Q: What does r2SCAN give for tetragonal La2PtO4(103) (I4/mmm, #139)?
A: The specific surface energy is 0.92 J m-2.

Q: What does r2SCAN give for PuNi3-type YIr3(01-12)?
A: The specific surface energy is 2.14 J m-2.

Q: What does r2SCAN give for tetragonal MnGa2S4(110) (I-4, #82) (remark: may be polar)?
A: The specific surface energy is 0.69 J m-2.

Task: estimate the r2SCAN result for the (110) surface of CsPd4Sb12 (Im-3).
Answer: specific surface energy 0.43 J m-2

Task: estimate the r2SCAN result for monoclinic Pd4Cu3(20-3) (C2/m, #12).
Answer: specific surface energy 1.55 J m-2

Q: What does r2SCAN give for triclinic Cu5Au4Al(01-1) (P-1, #2)?
A: The specific surface energy is 1.24 J m-2.

Q: What does r²SCAN+rVV10 give for monoclinic KSc(SO4)2(101) (C2/m, #12)?
A: The specific surface energy is 0.47 J m-2.

Task: estimate the r²SCAN+rVV10 result for orthorhombic RbScF4(100) (Cmcm, #63).
Answer: specific surface energy 0.48 J m-2

Task: estimate the r²SCAN+rVV10 result for a (11-22) slab of calciotantite (CaTa4O11).
Answer: specific surface energy 1.48 J m-2

Task: estimate the r²SCAN+U+rVV10 result for hexagonal MoCl3(11-20) (P63/mcm, #193).
Answer: specific surface energy 0.12 J m-2

Q: What does r2SCAN give for tetragonal YAg4Zn2(110) (I4/mmm, #139)?
A: The specific surface energy is 0.97 J m-2.

Q: What does r²SCAN+rVV10 give for monoclinic SmIO5(111) (C2/c, #15)?
A: The specific surface energy is 1.17 J m-2.